At the PBE level, Al_Hf in HfPtS2Se2 [Imm2] (1 in 4) shows a length of lattice vector a of 7.322 Å, a length of lattice vector b of 7.463 Å, a length of lattice vector c of 9.924 Å, a ⟨d⟩ from the doped site to its 6 NNs of 2.514 Å and an atomic volume change ΔΩ/Ω_0 of -2.240 %. At the HSE03 level, a slab model of the (001) surface of YN (yttrium nitride) (about 7 Å thick, with Gd for the outermost Y) shows a maximum site-projected spin moment of 6.871 Bohr magnetons. According to MACE-MPA-0 (machine-learned potential), the (010) surface of La2CdSi [Amm2] (9.1 Å film) has a surface energy γ of 0.79 J m-2. At the r2SCAN+D3(BJ) level, a neutral Te vacancy (site 3 of 3) in BiSb3Se3Te3 [Cm] (30-atom cell) shows a theoretical largest gap near E_F of 0.230 eV and a theoretical occupied-unoccupied gap of 0.230 eV.